Simulation summary

Within PBE+U, Sr<sub>3</sub>Ni<sub>2</sub>O<sub>5</sub> in Immm, No. 71 is found to have a net magnetization of 0.2 μB per atom.
Within DFT (PBEsol), PtS in P4<sub>2</sub>/mmc, No. 131 ((100) biaxial strain, ε = +1.5%) is found to have a length of lattice vector c of 6.159 Å, a ρ<sub>calc</sub> of 10.14 g/cc, a nearest-neighbor distance averaged over all atoms of 2.318 Å, a min. Pt–1NN distance of 2.315 Å, a maximum first-shell bond length around platinum of 2.329 Å and a strain perpendicular to the (100) plane of -1.436 %. Experiment gives unstrained PtS (cooperite, P42/mmc) a = 3.47, c = 6.12 Å. Experiment gives unstrained PtS (tetragonal, P42/mmc) a density of 10.25 g/cm³ (298 K).
Within MS2, BaSrTi<sub>2</sub>O<sub>6</sub> in P4/mmm, No. 123 is found to have a CBM effective mass of 0.61 m₀.
MoSSe in P-6m2 (+3.6% shear strain between [1-100] and [11-20]) was studied in PBE+D3(BJ), where its strain energy per atom equals 6.007 meV/atom and its stress in shear equals 2.898 GPa.
Within DFT (PBE), In<sub>2</sub>CS in P3m1, No. 156 is found to have a ρ<sub>calc</sub> of 5.310 g/cc, a nearest-neighbor distance averaged over all atoms of 2.294 Å, a unit-cell parameter a of 3.836 Å, a length of lattice vector c of 6.717 Å and an average distance from the In site to its first coordination shell of 2.235 Å.
Within PBE+D3(BJ), HfSnS<sub>3</sub>Se in P3m1, No. 156 is found to have a ΔH<sub>f</sub> of -1.0 eV atom⁻¹.
GaAlN<sub>2</sub> in P3m1, No. 156 (-1.5% [1-100] uniaxial strain) was studied in HSE06@PBE, where its calculated smallest direct gap equals 4.184 eV.
Ga<sub>4</sub>As<sub>3</sub>N in P-43m, No. 215 was studied in DFT (PBE), where its volume equals 20 Å³ per atom.